Cu in Fm3̄m, ordered alloy with Ga substituting for 1 of 16 Cu atoms, neutral Cu₁₅Ga cell with Im-3m symmetry, [110] tension, lateral contraction and shears free to relax by r²SCAN -> length of the most stretched Cu–Cu bond at 7.5% tensile strain 2.753 Å, length of the most stretched Cu–Cu bond at 8.1% tensile strain 2.769 Å, length of the most stretched Cu–Cu bond at 8.8% tensile strain 2.786 Å, length of the most stretched Cu–Cu bond at 10% tensile strain 2.818 Å
CuZn in Pm-3m, in shear on (110) along [1-11], other stresses relaxed by r²SCAN -> interatomic distance of the Cu-Cu neighbours stretched most by the load at 6.1% strain in shear 3.049 Å, interatomic distance of the Cu-Cu neighbours stretched most by the load at 7% strain in shear 3.071 Å